| crystal | case | theory | remark | result |
|---|---|---|---|---|
| anatase TiO2 (I41/amd) containing 9.1×10²⁰ cm⁻³ substitutional Ta on Ti sites (3.12% site fraction) | periodic charge-neutral doping, pristine r2SCAN lattice constants | r²SCAN | the same calculation in HSE06 missed its lab check | SOC-induced change in the optical effective mass (undoped host, rigid-band approximation, same electron concentration) 0.0 % |
| Li-doped ZnTe (F-43m, 5.6×10²⁰ cm⁻³, 3.12% of Zn sites substituted) | periodic neutral dopants, pristine r2SCAN+rVV10 cell | r²SCAN | the same calculation in HSE06 missed its lab check | effect of spin-orbit interaction on the optical effective mass m*_opt (pure host, rigid bands, equal hole count) 13 % |
| bulk AlAs (F-43m) in which Te substitutes for 6.25% of the As (N_Te = 1.4×10²¹ cm⁻³) | periodic charge-neutral doping, pristine r2SCAN lattice constants | r²SCAN | the same calculation in HSE06 missed its lab check | SOC-induced change in the optical effective mass (undoped host, rigid-band approximation, same electron concentration) 0.0 % |